Computed values

## InSbO3 (space group R-3)
MS0 results
remark: doubtful
m_e*: 2.35 m_e